First-principles data

compound; system; theory; remark; out-of-plane IR intensity per cell [km/mol]
α-cristobalite SiO2(101) with 4.9 single silanols per nm²; band of the O-H stretch of weakly hydrogen-bonded OH bonded to Hf and Si (one mode per cell) at the reacting site after the step O-HfI3* + H2S → O-HfI2(SH)* + HI (earlier: HfI4 binds at O-H and loses I as HI), 1.6 nm² cell; r2SCAN+rVV10; "not checked against measurements; the product may have lower forms"; 0.9